tetragonal tungsten silicide, (100) facet, thickness t = 6.5 Å; optB88-vdW; calculated band gap E_g: 0.00 eV; vs experiment: WSi2 (hexagonal, P6222): band gap = 0.4 eV (film, from temperature dependence of resistivity, resistivity versus temperature)